| compound | symmetry | case | method | remark | result |
|---|---|---|---|---|---|
| hexagonal GaN | - | In<sub>Ga</sub>-V<sub>Ga</sub> associate, charge 0, spin 3/2, about Cs symmetry, nucleus: Ga with 4 N at 1.93 to 1.94 Å, 1.94 Å from the atom with the most spin | HSE06 hybrid DFT | the isotropic part lacks core polarization | isotropic ⁶⁹Ga hyperfine coupling a -32.2 MHz; axial ⁶⁹Ga hyperfine coupling b (A∥ = a + 2b) 1.10 MHz |
| trigonal V<sub>2</sub>N | P-31m, No. 162 | C bound to the V vacancy, C coordinated to 6 V, host N displaced off-site, vacancy formation energy included, C from CH<sub>4</sub> releasing H<sub>2</sub>, removed V referenced to elemental V | RPBE on rescaled r2SCAN geometries | not checked against measurements; a site further from the vacancy may bind it more | solution energy (without zero-point energy) 3.86 eV; solution energy (with zero-point energy from r2SCAN) 3.34 eV |
| SiH<sub>2</sub>Cl<sub>2</sub>/anatase TiO<sub>2</sub>(001) adsorption system with a bare substrate | - | coverage 0.78 per nm², reacted: split into SiH2Cl (on O and Ti) and Cl (on Ti), 1 Si-Cl bond opened | rev-vdW-DF2//r2SCAN+rVV10 | not checked against measurements; the real surface's reconstruction is left out; the surface is metastable, as it has a lower form; other products may be lower | reactive adsorption energy from the gas (negative if exothermic) -2.29 eV |
| fluorinated monoclinic HfO2(-111), with 18.3 F per nm², after adding 3.1 HF per nm² | - | one impact of a neutral 25 eV Ar atom, incident along the normal, on a line that passes 1.60 Å from F 2.5 Å below the top and 0.76 Å from F 3.6 Å below the top, slab at 0 K, depths below the host's highest atom, negative above it | r2SCAN molecular dynamics | one trajectory, not a mean | depth of the projectile (at 36.8 fs) 1.38 Å; depth of the projectile (at 43 fs) 1.99 Å; depth of the projectile (at 48.4 fs) 2.41 Å; depth of the projectile (at 88.4 fs) 3.45 Å; depth of the projectile (at 185.9 fs) 2.34 Å; depth of the projectile (at 286.4 fs) -0.60 Å |